1. intermediate local minimum on the PES of the gas-phase insertion ScBr3 + SiF2 → Sc(SiBrF2)Br2, singlet state, old and new bonds both present: r2SCAN-D4//ωB97X-D3(BJ) (remark: not checked against measurements) ΔH_298 with respect to the isolated reactants -103.5 kJ/mol
2. hydroxylated monoclinic HfO2(001), with 7.6 bridging OH per nm², ordered monolayer of the aminosilane C12H29NSi (O-H* + R-SiMe2(NMe2) → O-SiMe2R* + HNMe2, R = octyl), 2.53 molecules per nm², 2 per cell: optB88-vdW on rev-vdW-DF2 geometries (remark: not checked against measurements) monolayer formation energy per molecule from the uncoated substrate and the vapor (negative values favorable) -1.64 eV